Computed values

1. Ni3Ga, (111) thin film, thickness ~8 Å, Ge replacing the outermost Ga atoms: PBEsol (remark: doubtful) net magnetization 0.15 μ_B/atom
2. cubic MnRh (Pm-3m), (110) slab, t_film = 8.5 Å: PBEsol net magnetization 2.00 μ_B/atom
3. monoclinic RuCoSi2 (P2_1), (100) slab, t_film = 9.2 Å: PBE net magnetization 0.00 μ_B/atom
4. L10 NiFe (P4/mmm), (110) slab, t_film = 7.0 Å: PBEsol net magnetization 1.67 μ_B/atom
5. rocksalt NiO, (110) slab, t_film = 5.8 Å: PBEsol (remark: not the ground state; doubtful) net magnetization 0.19 μ_B/atom
6. orthorhombic Fe2SeTe (Pmmn): PBE net magnetization 0.81 μ_B/atom
7. monoclinic RuCo6 (C2/m), (100) slab, t_film = 3.9 Å: RPBE net magnetization 1.61 μ_B/atom
8. tetragonal FeCoMnNi (P4mm): PBE net magnetization 2.16 μ_B/atom; vs measured: FeCoMnNi (fcc, Fm-3m): saturation moment per atom 0.19 μB (as-cast, not at 0 K)
9. orthorhombic ZrCoH3 (Cmcm), (100) slab, t_film = 5.3 Å: PBE net magnetization 0.11 μ_B/atom
10. Fe, (110) film, about 10 Å thick: PBEsol net magnetization 2.40 μ_B/atom
11. MnFeB8 (P2/m), (110) surface, 5.0 Å film: r²SCAN net magnetization 0.08 μ_B/atom
12. cubic Cr3Si (Fm-3m), (110) slab, t_film = 8.0 Å: r²SCAN (remark: doubtful) net magnetization 0.63 μ_B/atom
13. L12 Ni3Fe: WC net magnetization 1.22 μ_B/atom; vs measured: saturation moment per atom 1.2 μB (Cu3Au type, ordered, approximate)
14. Fe3Co2Pt (P2/m): PW91 net magnetization 2.09 μ_B/atom
15. RhCo (Amm2), (010) surface, 5.5 Å film: PBEsol net magnetization 1.18 μ_B/atom
16. rhombohedral LaFeO3 (R-3c): WC net magnetization 0.57 μ_B/atom; vs measured: LaFeO3 (orthorhombic perovskite, Pnma): saturation moment per atom 0.0088 μB (single crystal, in a saturating field, weak ferromagnetic moment of canted antiferromagnet, bulk)
17. orthorhombic WNbV2O8 (Pmmm): PBEsol net magnetization 0.30 μ_B/atom
18. orthorhombic Fe3Co2Ni (Cmmm), (010) slab, t_film = 5.8 Å: r²SCAN+rVV10 net magnetization 2.22 μ_B/atom
19. tetragonal Fe2CoNi (P4/mmm), (110) slab, t_film = 4.0 Å: LDA (remark: doubtful: the cells may differ in a second way, such as a distortion that only some of them made, so their differences needn't come from the stated change) net magnetization 1.96 μ_B/atom
20. half-Heusler NiMnSb (F-43m), (110) surface, 10.3 Å film: LDA net magnetization 1.33 μ_B/atom
21. monoclinic HfVSe4 (P2_1/c): PBE net magnetization 0.18 μ_B/atom
22. tetragonal BaCo2As2 (I4/mmm), (101) slab, t_film = 11.1 Å: r²SCAN (remark: doubtful) net magnetization 0.13 μ_B/atom
23. L21 MnAu2Al, (110) slab, t_film = 6.8 Å: PW91 net magnetization 1.07 μ_B/atom
24. cubic HfCoSi (F-43m), (110) slab, t_film = 6.1 Å: PBE net magnetization 0.00 μ_B/atom